{"compound": "Ba₄MgSe₅", "space_group": "R3̄m", "method": "HSE06 hybrid DFT", "remark": "doubtful: it includes the strain energy of another functional's geometry", "formation energy [eV per atom]": -2.04}
{"compound": "Cs₂CoS₂F", "space_group": "P3̄m1", "system": "uniaxial strain ε = +0.75% along [0001]", "method": "DFT (PBEsol)", "remark": "doubtful", "static dielectric constant": 13.8}
{"compound": "HfTi₂C₂", "space_group": "R3̄m", "method": "PET-MAD-S 1.6 (machine-learned potential)", "bulk modulus [GPa]": 163}
{"compound": "TiMoPtAl₃", "space_group": "Amm2", "method": "r2SCAN meta-GGA", "remark": "without LO-TO splitting", "highest zone-center phonon [cm⁻¹]": 375}